DFT results

At the DFT-LDA level, a neutral S-on-Mn antisite (SMn) (site 1 of 2) in graţianite (MnBi₂S₄) (supercell size: 28 atoms, reference: pure elements) (remark: not the ground state; doubtful: it includes the strain energy of another functional's geometry) shows an E_form of 1.00 eV.